Task: estimate the r2SCAN result for an In atom (bonded to 6 O; 3.54 Å from the defect) at an O vacancy holding two H (charge +2; as one H on metal and a hydroxyl; the missing O was bonded to 3 In and 1 Ga; nearest metals Ga at 1.9 Å, In at 2.3 Å, In at 2.4 Å, In at 2.6 Å and In at 3.5 Å) in amorphous InGaZnO4 of low density (5.53 g/cm³) (remark: not checked against measurements; a learned potential made the glass; includes a lasting rearrangement of the glass; without the cell's charged background, about 0.2 eV higher per unit of positive charge; with the core hole its sign may differ).
Answer: initial-state In 1s binding-energy shift (relative to its element's mean in the defect-free film) -0.03 eV and initial-state In 1s binding-energy shift (relative to the same atom without the defect) 0.08 eV